Task: estimate the DFT (r2SCAN) result for the strontium titanium iridium oxide Sr₃TiIrO₇ [I4mm].
Answer: absolute value of the spin moment μS at the Ir site (SOC included) 0.27 μB

Task: estimate the r²SCAN+rVV10 result for the mercury technetium bromide Hg₂TcBr₈ [C2/m].
Answer: absolute value of the spin moment μS at the Tc site (SOC included) 2.13 μB

Q: What does DFT (r2SCAN) give for the calcium cobalt iridium oxide Ca₃CoIrO₆ [R-3c]?
A: The absolute value of the spin moment μS at the Ir site (SOC included) is 0.26 μB.

Task: estimate the r²SCAN+rVV10 result for the lanthanum zinc iodide La₂Zn₂I [R-3m].
Answer: absolute value of the spin moment μS at the La site (SOC included) 0.16 μB

Q: What does DFT (r2SCAN) give for Li2SrIrF8 [P-1]?
A: The absolute value of the spin moment μS at the Ir site (SOC included) is 0.31 μB.

Task: estimate the DFT (r2SCAN) result for V₃Co₂Pt₂ intermetallic [Cmmm].
Answer: absolute value of the spin moment μS at the Co site (SOC included) 1.47 μB and net spin magnetic moment including spin–orbit interaction 0.21 μB per formula unit

Task: estimate the DFT (r2SCAN) result for Sr2HfIrO6 [C2/m].
Answer: absolute value of the spin moment μS at the Ir site (SOC included) 0.04 μB and net spin magnetic moment including spin–orbit interaction 0.08 μB per formula unit

Q: What does DFT (r2SCAN) give for the silver iridium fluoride AgIrF₅ [C2/c]?
A: The absolute value of the spin moment μS at the Ir site (SOC included) is 0.27 μB.

Q: What does DFT (r2SCAN) give for CeRhSb [Pnma]?
A: The absolute value of the spin moment μS at the Ce site (SOC included) is 0.82 μB.

Task: estimate the r²SCAN+rVV10 result for Na2IrBr6 [P-31m].
Answer: absolute value of the spin moment μS at the Ir site (SOC included) 0.06 μB and net spin magnetic moment including spin–orbit interaction 0.10 μB per formula unit

Q: What does DFT (r2SCAN) give for Ti₅AuZn₄ intermetallic [Pmmm]?
A: The absolute value of the spin moment μS at the Ti site (SOC included) is 0.76 μB.

Q: What does DFT (r2SCAN) give for Na2IrO3 [C2/m]?
A: The absolute value of the spin moment μS at the Ir site (SOC included) is 0.34 μB.

Q: What does DFT (r2SCAN) give for the lithium silver iridium oxide LiAg₃Ir₂O₆ [C2/m]?
A: The absolute value of the spin moment μS at the Ir site (SOC included) is 0.35 μB and the net spin magnetic moment including spin–orbit interaction is 1.59 μB per formula unit.

Q: What does DFT (r2SCAN) give for FeKIO₆ [P312]?
A: The absolute value of the spin moment μS at the Fe site (SOC included) is 1.67 μB and the net spin magnetic moment including spin–orbit interaction is 2.00 μB per formula unit.

Q: What does DFT (r2SCAN) give for Cs2IrF6 [P-3m1]?
A: The absolute value of the spin moment μS at the Ir site (SOC included) is 0.05 μB.

Task: estimate the DFT (r2SCAN) result for the strontium hafnium iridium oxide Sr₄Hf₃IrO₁₂ [P-1].
Answer: absolute value of the spin moment μS at the Ir site (SOC included) 0.03 μB and net spin magnetic moment including spin–orbit interaction 0.05 μB per formula unit

Task: estimate the r²SCAN+U result for Cr₃MnP₆Te₂O₂₄ [P1].
Answer: absolute value of the spin moment μS at the Mn site (SOC included) 4.02 μB and net spin magnetic moment including spin–orbit interaction 7.01 μB per formula unit

Task: estimate the DFT (r2SCAN) result for the rubidium iridium oxide RbIrO₃ [Cmcm].
Answer: absolute value of the spin moment μS at the Ir site (SOC included) 0.31 μB

Q: What does r²SCAN+U give for the lanthanum nickel iridium oxide La₂NiIrO₆ [P2₁/c]?
A: The absolute value of the spin moment μS at the Ir site (SOC included) is 0.08 μB and the net spin magnetic moment including spin–orbit interaction is 1.48 μB per formula unit.

Task: estimate the DFT (r2SCAN) result for Ba2ZrIrO6 [Fm-3m].
Answer: absolute value of the spin moment μS at the Ir site (SOC included) 0.07 μB and net spin magnetic moment including spin–orbit interaction 0.15 μB per formula unit

Q: What does r²SCAN+U give for the strontium calcium plutonium oxide Sr₂CaPuO₆ [P2₁/c]?
A: The absolute value of the spin moment μS at the Pu site (SOC included) is 0.02 μB and the net spin magnetic moment including spin–orbit interaction is 0.01 μB per formula unit.

Q: What does r²SCAN+rVV10 give for the cesium neptunium selenide CsNpSe₃ [Pm-3m]?
A: The absolute value of the spin moment μS at the Se site (SOC included) is 0.25 μB.

Q: What does DFT (r2SCAN) give for the strontium iridium oxide Sr₄IrO₆ [R-3c]?
A: The absolute value of the spin moment μS at the Ir site (SOC included) is 0.12 μB and the net spin magnetic moment including spin–orbit interaction is 0.24 μB per formula unit.

Task: estimate the r²SCAN+U+rVV10 result for the potassium mercury nickel bromide K₂Hg₂NiBr₈ [C2/m].
Answer: absolute value of the spin moment μS at the Ni site (SOC included) 1.64 μB